PBE0-D3(BJ)//ωB97X-D3(BJ) gives the gas-phase dissociative ionization e⁻ + Mg(OH)(OiPr) → Mg(OiPr) + OH⁺ + 2 e⁻ (remark: not checked against measurements) a thermochemical threshold E$_{th}$(0 K) of 17.31 eV.
rev-vdW-DF2 gives loss of a C atom from COH* to the Ru(10$\bar{1}$5) surface, leaving OH* + C* (remark: not checked against measurements) a reaction energy for separately adsorbed reactants and products of -0.94 eV.
HSE06 on r²SCAN geometries predicts that an O atom (neighbours Ga at 1.90 Å (which has 4 O), In at 2.08 Å (5 O), In at 2.09 Å (4 O); 3.0 Å from the defect) at an O vacancy (charge +1; the missing O was bonded to 1 In and 2 Ga; nearest metals In at 1.7 Å, Ga at 1.8 Å, Ga at 2.3 Å, Ga at 3.2 Å and Ga at 3.6 Å) in amorphous InGaZnO4 of low density (4.75 g/cm³) (remark: not checked against measurements; a learned potential made the glass; this form is never the stable one in HSE06) has a ¹⁷O isotropic hyperfine coupling constant of -97.0 MHz, a smallest-magnitude principal component of the oxygen-17 hyperfine interaction of -87.0 MHz, a ¹⁷O hyperfine coupling A$_{yy}$ (intermediate-magnitude principal value) of -87.0 MHz and a largest-magnitude principal value of the ¹⁷O hyperfine tensor of -116 MHz.
HSE06 ΔSCF on r²SCAN+rVV10 geometries predicts that an O atom (in C3H9HfNO; bonded to H and Hf) of the adsorbed product of the step (O)2Hf(NEtMe)2* + H2O → (O)2Hf(NEtMe)(OH)* + HNEtMe (earlier: Hf(NEtMe)4 binds at O-H and loses NEtMe as HNEtMe, then the grafted group loses NEtMe as HNEtMe to another O-H) on amorphous SiO$_2$ surface with OH at an areal density of 4.1 nm⁻² (coverage 0.69 per nm²) (remark: not checked against measurements; one small patch, and a learned potential made the glass; the surface is metastable, as it has a lower form; the product may have lower forms) has an oxygen 1s core-electron binding energy shift (ΔCEBE) from O bonded to 2 H in gaseous H$_2$O of -2.53 eV.
DD-PBE0 gives interstitial F in amorphous In-Ga-Zn oxide (In:Ga:Zn = 1:1:4) (at a site where it rests at charge -1 as a fluoride ion, with F bonded to Zn at 2.02 Å, Zn at 2.07 Å, In at 2.23 Å, Fermi level at the conduction band minimum, against ½F2) (remark: a learned potential made the glass; not checked against measurements; one site in one model) an E$_f$ (q = -1) of -3.58 eV.
PBE0-D3(BJ)//ωB97X-D3(BJ) gives the dissociative attachment process e + SiCl(OSiH$_3$) → Cl⁻ + Si(OSiH$_3$) in the gas phase (remark: not checked against measurements) a thermochemical threshold E$_{th}$(0 K) of 1.09 eV.
rev-vdW-DF2 gives O diffusion away from the bulk at the Si-terminated CoSi$_2$(111) surface (the most weakly bound atom of an adsorbed layer of 4.0 O atoms/nm² (2 per cell), with the others left on the surface, from its most stable site 2.58 to 5.16 Å deep to that up to 2.58 Å deep) (remark: not checked against measurements; the thin clean slab is slightly more stable with its upper planes slid; a whole plane shifted sideways, so it may depend on the slab's size) a prefactor of the rate constant at 300 °C of 7.2e+12 s⁻¹.
DD-PBE0 on r²SCAN+rVV10 geometries gives NdLuO3 [Pnma] (remark: 4f levels left out) a calculated VBM–CBM gap of 6.97 eV.
r²SCAN+rVV10 predicts that the reaction O-H* + HfCl4 → O-HfCl3* + HCl on Cu2O(100) with 5.6 bridging OH per nm² (a model of copper's native oxide) (1.43 nm² cell) has a d$_{TS}$(H–Cl) of the bond formed in the reaction of 1.33 Å, a d$_{TS}$(Hf–O) of the bond formed in the reaction of 2.01 Å, an O–H separation at the saddle point for the bond that breaks of 1.74 Å, a Hf–Cl separation at the saddle point for the bond that breaks of 2.76 Å and a lower bound for the imaginary normal-mode frequency of the first-order saddle point of 202 cm⁻¹.
r²SCAN+rVV10 predicts that H2 adsorbed on amorphous Al2O3 with 7.2 OH per nm², carrying the product of Mo(cht)(CO)3 → Mo(cht)(CO)2* + CO (1.11 nm² cell) (remark: one patch of a glass that a learned potential made; the slab has a lower form) has a min. d(H···H) between adsorbate and surface of 2.24 Å and a Bader charge of the adsorbate of 0.00 e.
PBE0-D3(BJ) gives the gas-phase reaction Ge(CF3)4 → Ge(CF3)3 + CF3 a R(Ge-C_LG) in the reactant, LG = leaving group of 2.005 Å, a Wiberg-Mayer bond order to the leaving group (total) of 0.83, a relaxed force constant of the breaking bond of 228 N/m, a sum of Bader atomic charges over the leaving ligand in the reactant of -0.39 e and an unrelaxed electronic dissociation energy of 306 kJ mol⁻¹.
ωB97X-D3(BJ) predicts that the transition state of the gas-phase silylation Ir(acac)(CO)2 + SiH2Cl2 → Ir(SiHCl2)(CO)2 + Hacac (singlet path, step 1 of 2; Hacac: acetylacetone (enol), acac: acetylacetonate) has a d(H–O) for the bond formed by the reaction of 2.46 Å and a MBO of the H–O bond that forms in the reaction of 0.00.
r²SCAN+rVV10//rev-vdW-DF2 gives the splitting of cyclo[CH$_2$CH$_2$CH$_2$CHCHCH] into cyclohexa-1,3-diene and atomic hydrogen on nickel (111) (all species adsorbed) (chd: 1,3-cyclohexadiene) (remark: not checked against measurements) a reaction energy for separately adsorbed reactants and products of -0.04 eV.
PBEsol on HSE06 geometries predicts that interstitial Fe in diamond cubic Si [Fd-3m] (charge 0, spin 1, about Td symmetry, nucleus: Fe with 10 Si at 2.39 to 2.74 Å, part of the defect and with the most spin) has a Voronoi spin population of the atom of 1.862 electrons.
transition-state theory on HSE06-D3(BJ)//r²SCAN+rVV10 gives the reaction O-[C3H9Si]* + HfCl4 → O-HfCl3* + [C3H9Si]Cl at a full inhibitor layer of (dimethylamino)trimethylsilane (bound by SiMe3(NMe2) + H* → SiC3H9* + C2H7N; 3.0 per nm²) on hydroxylated m-ZrO$_2$($\bar{1}$11) surface (4.5 bridging OH/nm²) (1.33 nm² cell, gas at 10 Pa) (remark: not checked against measurements; from a constrained structure, not a true saddle; the top may be a constrained point on the way into the layer; with estimated vibrations) an Arrhenius activation energy referenced to the adsorbed state at 250 °C of 0.83 eV, a log10 k$_{fwd}$ (k$_{fwd}$ in s⁻¹, adsorbed reactant) at 250 °C of 4.7, a base-10 logarithm of the reverse rate coefficient in s⁻¹ at 250 °C of 0.1 and a lg of the reactive collision probability at the surface at 250 °C of -8.4.
r²SCAN on r²SCAN+rVV10 geometries predicts that a Hf atom (bonded to 4 Cl, and to 2 N of the surface) of intact adsorbed HfCl4 on AlN(10-10), with one NH2 on each top Al and one H on each top N (coverage 1.08 per nm²) has a Q$_{Bader}$ of Hf (ground state) of 2.44 e, a final-state Bader charge of Hf, including the core-hole charge of 2.45 e and a Bader electrons gained by the adsorbate upon core-hole creation (overestimates the charge transfer) of 0.27.
LAK on r²SCAN geometries predicts that an O atom (bonded to 2 Ga and 1 Zn; 3.60 Å from the defect) at an O vacancy (charge +2; the missing O was bonded to 2 In and 1 Zn; nearest metals In at 2.2 Å, In at 2.5 Å, Zn at 2.7 Å, Ga at 3.4 Å and Ga at 3.5 Å) in non-crystalline In–Ga–Zn oxide with [In]:[Ga]:[Zn] = 1:3:2 (remark: such values missed their lab check; a learned potential made the glass; includes a lasting rearrangement of the glass) has a ¹⁷O quadrupolar coupling constant C_Q of 5.52 MHz.
optB88-vdW//r²SCAN+rVV10 gives the reaction [C5H7O2]* + Hf(NMe2)4 → NMe2* + [C5H7O2]Hf(NMe2)3* (Hf(NMe2)4 = tetrakis(dimethylamido)hafnium) at a full inhibitor layer of acetylacetone (enol) (bound by Hacac → C5H7O2* + ½ H2; 2.7 per nm²) on bare (111) face of copper (1.48 nm² cell) (remark: not checked against measurements; an unconfirmed saddle; includes a rearrangement of the surface) an E$_a$ from the adsorbed state of 0.80 eV.
HSE06 on r²SCAN geometries gives tin-doped InAs (F-43m) with a dopant concentration of 6.6×10²⁰ atoms/cm³ (3.7% of the indium replaced) (periodic array of neutral dopants, at the undoped r2SCAN+rVV10 lattice, no spin-orbit coupling) (remark: this method missed its lab check) a calculated band gap change of the undoped host at the same electron concentration in a jellium background of -0.038 eV.
DFT-r2SCAN predicts that a vacancy of O next to interstitial H in Si2N2O [Cmc21] (charge +1, Cs symmetry) (remark: the H fills the vacancy) has a mean H–Si distance (defect H to 2 Si neighbours) of 1.704 Å and a net μ$_{spin}$ of 0 μ_B.
PBE0-D3(BJ)//ωB97X-D3(BJ) predicts that MoO$_2$Cl$_2$ + CH$_3$OH → MoO(CH$_3$O)(OH)Cl$_2$ (addition, gas phase) (remark: not checked against measurements) has a Δ$_r$H(298 K) of -30.5 kJ mol⁻¹.
rev-vdW-DF2//r²SCAN+rVV10 predicts that the reaction O-H* + MoO2Br2 → O-MoOBr2(OH)* on a-HfO$_2$ slab with 6.7 surface OH per nm² (1.19 nm² cell) (remark: not checked against measurements; one patch of a glass that a learned potential made) has an adsorbed-product state energy with respect to the isolated reactants of -1.26 eV.
TASK on r²SCAN+rVV10 geometries predicts that 2H-WSe$_2$:As (P63/mmc, [As] = 3.2×10²⁰ cm⁻³, 1% of Se sites) (bulk layered crystal, periodic array of neutral dopants, at the undoped r2SCAN+rVV10 lattice, no spin-orbit coupling) (remark: not checked against measurements; the sampled k-points may miss some valleys) has an E$_{VBM}$ − E$_F$ of 0.185 eV and an E$_C$ − E$_F$ of 1.545 eV.
ωB97X-D3(BJ) predicts that gaseous Ir(EtCp)(C2H4)2 (name: (ethylcyclopentadienyl)bis(ethylene)iridium) has a zero point energy (ZPE) of 6.879 eV.